Simulation summary

Calculations on cubic La3TlC (Pm-3m, no. 221) with r2SCANh yield a density of 7.25 g/cm³. With DFT-r2SCAN, we obtain for tetragonal ThGeS (I4/mmm, no. 139) a density of 8.28 g/cm³, a cohesive energy of 5.84 eV/atom and a states at Fermi level of 0.214 per eV per atom. In experiments on ThGeS (tetragonal, P4/nmm), the density is 8.4 g/cm³ (powder, X-ray density). With DFT-PBE, we obtain for tetragonal Mn2RuPt (P4/mmm, no. 123) a density of 12.41 g/cm³, an energy above competing phases of 22 meV/atom, a cohesive energy of 5.24 eV/atom and a states at Fermi level of 0.74 per eV per atom. Calculations on hexagonal ThOs3Si2 (P6/mmm, no. 191) with DFT-r2SCAN yield a density of 14.29 g/cm³, an energy above competing phases of 152 meV/atom, a cohesive energy of 7.14 eV/atom and a states at Fermi level of 0.79 per eV per atom. With r2SCAN+rVV10, we obtain for hexagonal Zr2B2S (P63/mmc, no. 194) a density of 5.96 g/cm³, an energy above competing phases of 100 meV/atom, a cohesive energy of 6.84 eV/atom and a states at Fermi level of 0.25 per eV per atom. Calculations on monoclinic LiCrTiS4 (P2/m, no. 10) with r2SCAN+rVV10 yield a density of 3.18 g/cm³, an energy above competing phases of 0 meV/atom and a cohesive energy of 4.62 eV/atom. Calculations on K2TiO3 (Cmc21) with r2SCAN+rVV10 yield a density of 2.57 g/cm³ and a cohesive energy of 5.20 eV/atom. In experiments on K2TiO3 (Cmcm), the density is 3.1 g/cm³. Calculations on hexagonal LaMgIn (P-62m, no. 189) with DFT-r2SCAN yield a density of 5.36 g/cm³, an energy above competing phases of -48 meV/atom, a cohesive energy of 3.22 eV/atom and a states at Fermi level of 0.14 per eV per atom. Calculations on Cd3ZnGe4O12 (R-3) with DFT-r2SCAN yield a density of 6.71 g/cm³, an energy above competing phases of 18 meV/atom and a cohesive energy of 4.37 eV/atom. Calculations on KAgTe (P63/mmc) with r2SCAN+rVV10 yield a density of 4.96 g/cm³ and an energy above competing phases of -40 meV/atom. Calculations on ZrNI (I-4m2) with r2SCAN+rVV10 yield a density of 5.31 g/cm³, an energy above competing phases of 64 meV/atom and a cohesive energy of 5.68 eV/atom. When ZrNI (FeOCl type, Pmmn) is measured, the density is 5.31 g/cm³ (X-ray density, X-ray powder diffraction). Calculations on Cs2Cu2SnS4 (C2) with DFT-r2SCAN yield a density of 3.84 g/cm³, an energy above competing phases of 30 meV/atom and a cohesive energy of 3.52 eV/atom. Calculations on tetragonal RhIrBeB2 (P4/nmm, no. 129) with DFT-r2SCAN yield a density of 11.00 g/cm³, an energy above competing phases of 32 meV/atom, a cohesive energy of 6.18 eV/atom and a states at Fermi level of 0.21 per eV per atom. Calculations on triclinic KNaBe2F6 (P1, no. 1) with r2SCAN+rVV10 yield a density of 2.47 g/cm³ and a cohesive energy of 4.86 eV/atom. Calculations on trigonal CaBr2 (P-31m, no. 162) with r2SCAN+rVV10 yield a density of 3.47 g/cm³ and a cohesive energy of 4.01 eV/atom. Measurements on CaBr2 (C35, Pnnm) find a density of 3.354 g/cm³. Measurements on CaBr2 (Pnnm) find a cohesive energy of 257.3 kcal/mol (experimental atomization energy per formula unit). With r2SCAN+D4, we obtain for hexagonal NO2 (P63mc, no. 186) a density of 1.97 g/cm³ and an energy above competing phases of 110 meV/atom. As measured, NO2 (solid, Im-3) has a density of 1.979 g/cm³ (78 K). Calculations on rhombohedral Li4ReRhSi2 (R3m, no. 160) with DFT-r2SCAN yield a density of 5.80 g/cm³, an energy above competing phases of 76 meV/atom, a cohesive energy of 3.93 eV/atom and a states at Fermi level of 0.39 per eV per atom. Calculations on K3NaB3N3 (P3) with DFT-r2SCAN yield a density of 1.13 g/cm³, an energy above competing phases of 49 meV/atom, a cohesive energy of 4.44 eV/atom and a states at Fermi level of 0.27 per eV per atom. With DFT-r2SCAN, we obtain for HfTaB2P (P3m1) a density of 11.20 g/cm³, an energy above competing phases of 57 meV/atom and a states at Fermi level of 0.13 per eV per atom. Calculations on tetragonal K2TlCl3 (P4/mmm, no. 123) with r2SCAN+rVV10 yield a density of 4.07 g/cm³, an energy above competing phases of 21 meV/atom and a cohesive energy of 3.26 eV/atom. Calculations on PaRuSn (P-62m) with DFT-r2SCAN yield a density of 11.93 g/cm³, an energy above competing phases of -42 meV/atom, a cohesive energy of 5.88 eV/atom and a states at Fermi level of 0.41 per eV per atom. Calculations on orthorhombic Au2O3 (Fdd2, no. 43) with DFT-r2SCAN yield a density of 11.08 g/cm³, an energy above competing phases of -46 meV/atom and a cohesive energy of 3.22 eV/atom. In the lab, Au2O3 (Fdd2) shows a density of 11.33 g/cm³. Calculations on orthorhombic Pt3SeSBr2 (Imm2, no. 44) with DFT-r2SCAN yield a density of 8.68 g/cm³ and an energy above competing phases of 10 meV/atom. Calculations on tetragonal KLaF4 (I41/amd, no. 141) with DFT-r2SCAN yield a density of 4.13 g/cm³, an energy above competing phases of 22 meV/atom and a cohesive energy of 5.39 eV/atom. With DFT-r2SCAN, we obtain for monoclinic RbCr3As3 (P21/m, no. 11) a density of 4.63 g/cm³, an energy above competing phases of 132 meV/atom, a cohesive energy of 3.14 eV/atom and a states at Fermi level of 0.29 per eV per atom. Calculations on tetragonal Ti2Sn (I4/mmm, no. 139) with DFT-r2SCAN yield a density of 6.18 g/cm³, a cohesive energy of 4.54 eV/atom and a states at Fermi level of 0.699 per eV per atom. Calculations on K2PtAt6 (Fm-3m) with r2SCAN+rVV10 yield a density of 6.89 g/cm³ and a states at Fermi level of 0.143 per eV per atom. With DFT-r2SCAN, we obtain for Na2O (Fm-3m) a density of 2.45 g/cm³ and an energy above competing phases of -379 meV/atom. As measured, it has a density of 2.36 g/cm³. Calculations on Sr3Ga2TiO8 (P21) with DFT-r2SCAN yield a density of 5.36 g/cm³, an energy above competing phases of 18 meV/atom and a cohesive energy of 5.64 eV/atom. With DFT-r2SCAN, we obtain for orthorhombic ZrTi2O6 (Imma, no. 74) a density of 4.65 g/cm³, an energy above competing phases of 50 meV/atom and a cohesive energy of 6.98 eV/atom. When ZrTi2O6 (srilankite, Pbcn) is measured, the density is 4.77 g/cm³. With r2SCAN+D4, we obtain for orthorhombic ordered NBr0.5Cl0.5 (Pmma, no. 51) a density of 1.91 g/cm³ and an energy above competing phases of 33 meV/atom. With r2SCAN+rVV10, we obtain for LiCeBr5 (I-4) a density of 4.08 g/cm³ and a cohesive energy of 3.61 eV/atom.